N_O in amorphous In-Ga-Zn-O (In:Ga:Zn = 2:3:1), O site originally coordinated by two Ga at 1.95 and 2.12 Å and two In at 2.13 and 2.30 Å / HISS (remark: a learned potential made the glass; not checked against measurements, and a related check on crystals missed; a single hole may be bound too weakly; one site in one model) / effective U of the defect 0.02 eV
interstitial O in amorphous InGaZnO4 of low density (5.24 g/cm³), at a site where it rests at charge 0 as a peroxide ion, with O bonded to In at 2.15 Å, In at 2.43 Å, and O bonded to In at 2.15 Å, In at 2.23 Å / r²SCAN (remark: a learned potential made the glass; not checked against measurements, and a related check on crystals missed; a single hole may be bound too weakly; one site in one model; includes a lasting rearrangement of the glass) / effective U of the defect -0.32 eV
a Si dangling bond (backed by two Si and one O) near the interface of SiO2 on Si(001) under 1.5% biaxial tension, 0.8 Å into the Si from interface 2 / r²SCAN (remark: one site in one model; the same calculation in HSE06 failed its lab check) / effective electron correlation energy, U_eff, of the defect in charge state 0 0.87 eV
an O vacancy near the interface of amorphous SiO2 on amorphous InGaZnO4, 2.2 Å into the amorphous InGaZnO4 from interface 1, at a site bonded to 1 Ga + 1 In + 1 Zn / HISS (remark: one site in one model; a lower structure may be missing; the same calculation in HSE06 missed its lab check) / effective electron correlation energy, U_eff, of the defect in charge state +1 -1.61 eV
an interstitial O2 molecule in amorphous In-Ga-Zn oxide (In:Ga:Zn = 2:1:1), at a site beside a void where it rests at charge 0 as a triplet O2 molecule, with O bonded to no metal, and O bonded to no metal / DD-PBE0 (remark: a learned potential made the glass; not checked against measurements, and a related check on crystals missed; one site in one model) / effective U of the defect 0.46 eV
N on O's site in amorphous In-Ga oxide (In:Ga = 3:1), at an O site originally bonded to Ga at 1.93 Å, Ga at 1.93 Å, In at 2.13 Å / HISS (remark: a learned potential made the glass; not checked against measurements, and a related check on crystals missed; a single hole may be bound too weakly; one site in one model) / effective U of the defect -0.08 eV
interstitial H near the interface of amorphous Al2O3 on amorphous SiO2, 2.5 Å into the amorphous Al2O3 from interface 2, bonded to 1 O at charge +1, bonded to 2 Al at charge -1 / r²SCAN (remark: one site in one model; its depth differs with its charge; the same calculation in HSE06 missed its lab check) / effective electron correlation energy, U_eff, of the defect in charge state 0 -2.94 eV
an O dangling bond (backed by two Hf) near the interface of amorphous HfO2 on monolayer WS2, 1.2 Å into the amorphous HfO2 from interface 1 / TASK (remark: one site in one model; the same calculation in HSE06 missed its lab check) / effective electron correlation energy, U_eff, of the defect in charge state 0 -0.21 eV
interstitial O₂ in an amorphous In–Ga–Zn oxide with atomic ratio In:Ga:Zn = 1:3:6, site next to a void, relaxing at q = 0 to triplet O₂ with no O–metal bonds / HISS (remark: a learned potential made the glass; not checked against measurements, and a related check on crystals missed; one site in one model; includes a lasting rearrangement of the glass) / effective U of the defect -0.60 eV
hole-induced peroxide defect (self-trapped holes, net charge +2) in amorphous In-Ga-Zn oxide of atomic ratio In:Ga:Zn = 1:3:2, average over sites at the VBM / HSE06 (relaxed in HSE06) (remark: a learned potential made the glass; not checked against measurements, and a related check on crystals missed) / effective U of the defect -0.42 eV
oxygen interstitial near the heterointerface of an amorphous Al₂O₃ film on amorphous InGa₃Zn₂O₈, 2.9 Å deep in the amorphous Al₂O₃ measured from interface #2, number of bonds: 2 to O for charge +2 e, 3 to Al for charge -2 e / TASK (remark: one site in one model; the same calculation in HSE06 missed its lab check) / effective electron correlation energy, U_eff, of the defect in charge state +1 1.32 eV / effective electron correlation energy, U_eff, of the defect in charge state 0 0.76 eV / effective electron correlation energy, U_eff, of the defect in charge state -1 0.21 eV
vacant O site near the boundary between Al₂O₃ and Al₀.₂₅Ga₀.₇₅N(0001), a-Al₂O₃/Al₀.₂₅Ga₀.₇₅N(0001̄) N-face, interface 2, 1.1 Å into the a-Al₂O₃, site bonded to 3 Al / r²SCAN (remark: one site in one model; the defect moves or rebonds away from this site; the same calculation in HSE06 missed its lab check) / effective electron correlation energy, U_eff, of the defect in charge state 0 2.35 eV
an O vacancy near the interface of amorphous HfO2 on amorphous Al2O3, 1.7 Å into the amorphous HfO2 from interface 2, at a site bonded to 1 Al + 2 Hf / HISS (remark: one site in one model; includes a wider rearrangement of the stack; the carrier is trapped on other atoms nearby; not converged with the cell's size; the same calculation in HSE06 missed its lab check) / effective electron correlation energy, U_eff, of the defect in charge state 0 -0.09 eV
substitutional N on the O site in amorphous Ga-Zn-O (Ga:Zn = 2:1), at the oxygen site whose three bonds to gallium measured 1.86, 1.92 and 2.02 Å before defect formation / DD-PBE0 (remark: a learned potential made the glass; not checked against measurements, and a related check on crystals missed; a single hole may be bound too weakly; one site in one model; includes a lasting rearrangement of the glass) / effective U of the defect 0.23 eV
N vacancy near the interface of Si₃N₄ on the polar faces of GaN, a-Si₃N₄/GaN(0001) Ga-face, interface 1, 5.5 Å into the a-Si₃N₄, site bonded to 3 Si / TASK (remark: one site in one model; includes a wider rearrangement of the stack; the defect moves or rebonds away from this site; not converged with the cell's size; the same calculation in HSE06 missed its lab check) / effective electron correlation energy, U_eff, of the defect in charge state 0 -1.14 eV
O vacancy near the interface of SiO₂ on polar 4H-SiC surfaces, 0.7 Å into the amorphous SiO2 from interface 2, the C face, (000-1), of 4H-SiC against SiO2, at a site bonded to 1 C + 1 Si / r²SCAN (remark: one site in one model; the same calculation in HSE06 missed its lab check) / effective electron correlation energy, U_eff, of the defect in charge state 0 4.31 eV
near-interfacial nitrogen vacancy in the Si₂N₂O/Si(001) system, a-Si₂N₂O side, 0.7 Å from interface 2, site with 3 Si nearest neighbors / TASK (remark: one site in one model; the defect moves or rebonds away from this site; the same calculation in HSE06 missed its lab check) / effective electron correlation energy, U_eff, of the defect in charge state 0 -0.23 eV
N on O's site in amorphous In-Zn oxide (In:Zn = 5:1), at an O site originally bonded to Zn at 2.07 Å, In at 2.16 Å, In at 2.19 Å, In at 2.33 Å / HSE (remark: a learned potential made the glass; not checked against measurements, and a related check on crystals missed; a single hole may be bound too weakly; one site in one model; includes a lasting rearrangement of the glass) / effective U of the defect -0.85 eV
hole-induced peroxide defect (self-trapped holes, net charge +2) in amorphous In-Ga-Zn oxide of atomic ratio In:Ga:Zn = 1:4:1, within a few Å of an O site at the valence band maximum, originally coordinated to one Ga (1.86 Å) and three Zn (2.01, 2.03, 2.19 Å) / HSE06 (relaxed in HSE06) (remark: a learned potential made the glass; not checked against measurements, and a related check on crystals missed; one site in one model) / effective U of the defect -1.04 eV
substitutional N on the O site in amorphous In-Zn-O (In:Zn = 1:2), O site, d(O–Zn) = 1.92, 1.99, 2.06 Å and d(O–In) = 2.28 Å in the defect-free cell / HSE (remark: a learned potential made the glass; not checked against measurements, and a related check on crystals missed; a single hole may be bound too weakly; one site in one model) / effective U of the defect -0.37 eV
N on O's site in amorphous In-Ga-Zn oxide (In:Ga:Zn = 3:1:2), at an O site originally bonded to Ga at 1.88 Å, Zn at 1.98 Å, In at 2.11 Å, In at 2.27 Å / r²SCAN (remark: a learned potential made the glass; not checked against measurements, and a related check on crystals missed; a single hole may be bound too weakly; one site in one model; may include the glass's own relaxation; a lower form of another sort isn't counted) / effective U of the defect -0.57 eV
V_O near the Al₂O₃/4H-SiC(0001) interface, interface 1, 4H-SiC (0001) (Si face)/amorphous Al₂O₃, d = 5.4 Å into the Al₂O₃, site bonded to 3 Al atoms / r²SCAN (remark: one site in one model; includes a wider rearrangement of the stack; a lower structure may be missing; the same calculation in HSE06 missed its lab check) / effective electron correlation energy, U_eff, of the defect in charge state +1 -0.60 eV
hole-induced peroxide defect (self-trapped holes, net charge +2) in amorphous In-Ga-Zn oxide of atomic ratio In:Ga:Zn = 2:1:2, on atoms within a few Å of an O site at the top of the valence band, originally bonded to Zn at 1.91 Å, Zn at 1.95 Å, In at 2.04 Å, Zn at 2.22 Å / HISS (remark: a learned potential made the glass; not checked against measurements, and a related check on crystals missed; a single hole may be bound too weakly; one site in one model) / effective U of the defect -0.37 eV
O interstitial in amorphous In-Zn-O (In:Zn = 1:1), at a site where it rests at charge 0 as a peroxide ion, with O bonded to Zn at 2.16 Å, In at 2.18 Å, In at 2.30 Å, and O bonded to Zn at 2.16 Å, In at 2.16 Å, In at 2.39 Å / HSE06 (relaxed in HSE06) (remark: a learned potential made the glass; not checked against measurements, and a related check on crystals missed; one site in one model; a lower form of another sort isn't counted) / effective U of the defect -1.21 eV
V_O near the interface of an amorphous Al₂O₃ layer on bixbyite In₂O₃(001), 7.3 Å into the bixbyite In2O3 from interface 1, at a site bonded to 4 In / HISS (remark: one site in one model; not converged with the cell's size; the same calculation in HSE06 missed its lab check) / effective electron correlation energy, U_eff, of the defect in charge state +1 0.03 eV
interstitial O in amorphous In-Ga oxide (In:Ga = 1:2), at a site where it rests at charge 0 as a peroxide ion, with O bonded to Ga at 1.95 Å, In at 2.25 Å, and O bonded to Ga at 1.97 Å, In at 2.30 Å / DD-PBE0 (remark: a learned potential made the glass; not checked against measurements, and a related check on crystals missed; a single hole may be bound too weakly; one site in one model; includes a lasting rearrangement of the glass; a lower form of another sort isn't counted) / effective U of the defect -0.99 eV
oxygen interstitial near the heterointerface of an amorphous HfO₂ film on amorphous InGaZn₄O₇, 3.3 Å into the amorphous InGaZn4O7 from interface 1, bonded to 1 O + 2 Zn at charge 0, bonded to 1 Hf + 3 Zn at charge -2 / TASK (remark: one site in one model; includes a wider rearrangement of the stack; the defect moves or rebonds away from this site; not converged with the cell's size; its depth differs with its charge; the same calculation in HSE06 missed its lab check) / effective electron correlation energy, U_eff, of the defect in charge state -1 -0.30 eV
O interstitial in amorphous In₂O₃, site where the 0 charge state forms a peroxide anion, each O coordinated to two In, at 2.12 and 2.20 Å for one O and 2.17 and 2.21 Å for the other / r²SCAN (remark: a learned potential made the glass; not checked against measurements, and a related check on crystals missed; a single hole may be bound too weakly; one site in one model) / effective U of the defect -0.33 eV
O interstitial in amorphous In-Ga-Zn-O (In:Ga:Zn = 3:2:1), at a site where it rests at charge 0 as a peroxide ion, with O bonded to Ga at 1.94 Å, Ga at 2.00 Å, and O bonded to Zn at 1.97 Å, Zn at 2.35 Å / HSE (remark: a learned potential made the glass; not checked against measurements, and a related check on crystals missed; a single hole may be bound too weakly; one site in one model) / effective U of the defect -0.33 eV
molecular O₂ at an interstitial site in a-In-Ga-O (In:Ga atomic ratio 1:1), site next to a void, relaxing at q = 0 to triplet O₂ with no O–metal bonds / HSE (remark: a learned potential made the glass; not checked against measurements, and a related check on crystals missed; one site in one model) / effective U of the defect 0.15 eV
Si vacancy near the interface of HfO2/SiO2 on Si0.75Ge0.25(001) strained to Si, 7.3 Å into the Si0.75Ge0.25 from interface 1, the upper (001) face of Si0.75Ge0.25 against SiO2, at a site bonded to 2 Ge + 2 Si / TASK (remark: one site in one model; not converged with the cell's size; the same calculation in HSE06 missed its lab check) / effective electron correlation energy, U_eff, of the defect in charge state -1 0.41 eV
Si vacancy close to the interface of a Si₀.₇₅Ge₀.₂₅ epilayer pseudomorphically strained to Si(001), 4.8-Å depth into Si₀.₇₅Ge₀.₂₅ relative to interface 1, bonded to 4 Si atoms / HSE (remark: one site in one model; a nearby site is lower; a lower state of another sort isn't counted; includes a wider rearrangement of the stack; this method missed its lab check) / effective electron correlation energy, U_eff, of the defect in charge state -1 0.13 eV